Calculated properties

Within DFT-r2SCAN, Rh₆MnCr (#187) is found to have a density of states within about 0.4 eV of the Fermi level of 1.195 states/eV per atom, a spin polarisation near the Fermi level of 37.10 % and a largest spin moment on one atom of 3.820 μB.

Within r²SCAN+SOC, a neutral Tl vacancy in TlCuF3 (I4/mcm) (30-atom cell) is found to have a density of states within about 0.4 eV of the Fermi level of 0.273 states/eV per atom.

In incorporated on the Sn sublattice (In_Sn) in NiAs-type CuSn (25% In substitution) was studied in BEEF-vdW, where its density of states within about 0.4 eV of the Fermi level equals 0.345 states/eV per atom.

Within DFT-PBEsol, a neutral C interstitial defect (Cᵢ) in SnYMg₁₄ (#38) (cell size N_atoms = 32) is found to have a density of states within about 0.4 eV of the Fermi level of 0.421 states/eV per atom.

Within DFT-PBEsol, Ni₄ScAs₂ (#136) is found to have a density of states within about 0.4 eV of the Fermi level of 0.722 states/eV per atom.

Within rVV10, Hf4Zr11MoC8N8 (Fmm2) is found to have a density of states within about 0.4 eV of the Fermi level of 0.268 states/eV per atom.

Within optB88-vdW, AlLa₅Mg₄ (#123) is found to have a density of states within about 0.4 eV of the Fermi level of 0.957 states/eV per atom.

corundum-type Ti2O3 (R-3c) was studied in DFT-r2SCAN, where its density of states within about 0.4 eV of the Fermi level equals 0.533 states/eV per atom, its shear modulus (Hill average) equals 97.14 GPa, its Young's modulus (Hill average) equals 255.8 GPa, its elastic constant C11 equals 357.7 GPa, its elastic constant C12 equals 160.0 GPa and its elastic constant C13 equals 183.6 GPa. Experiment gives it a shear modulus of 94.5 GPa.

Within r²SCAN+SOC, Ti substituting for Mo (site 3 of 4) in Nb3Mo13 (Pm-3m) (1 in 26) is found to have a density of states within about 0.4 eV of the Fermi level of 0.512 states/eV per atom.

Within TM, neutral Cu on the Al site (Cu_Al) in AlCuZr (#157) (cell size N_atoms = 27) is found to have a density of states within about 0.4 eV of the Fermi level of 0.568 states/eV per atom.

Within vdW-DF-cx, CsCl-type InRh (#221) is found to have a density of states within about 0.4 eV of the Fermi level of 0.515 states/eV per atom.

Within DFT-PBEsol, Ga substituting for In in NbVInC (P-3m1) (25% Ga) is found to have a density of states within about 0.4 eV of the Fermi level of 0.559 states/eV per atom.